When GaInAsSb in Pmm2, #25 is calculated with PET-MAD-S 1.6 (machine-learned potential), the shear modulus (Hill average) is 28.02 GPa and the Young's modulus (Hill average) is 71.09 GPa.
When GdLuO3 in P3m1, #156 is calculated with MACE-MPA-0 (machine-learned potential), the shear modulus (Hill average) is 36.64 GPa, the Young's modulus (Hill average) is 101.7 GPa, the elastic constant C11 is 251.4 GPa, the elastic constant C12 is 154.4 GPa, the elastic constant C13 is 101.5 GPa and the elastic constant C33 is 187.1 GPa.
When Ta2NbCN2 in Cm, #8 is calculated with PET-OMat-S (machine-learned potential), the shear modulus (Hill average) is 168.4 GPa, the Young's modulus (Hill average) is 423.9 GPa, the highest zone-centre vibration of the computed cell is 756.6 cm⁻¹ and the energy relative to the Amm2 order is -2.393 meV/atom.
When HfSSe in P-3m1, #164 is calculated with PET-OMat-S+D3(BJ) (machine-learned potential), the shear modulus (Hill average) is 28.57 GPa, the Young's modulus (Hill average) is 69.59 GPa, the elastic constant C11 is 125.7 GPa, the elastic constant C12 is 26.38 GPa, the elastic constant C13 is 12.49 GPa and the elastic constant C33 is 52.52 GPa.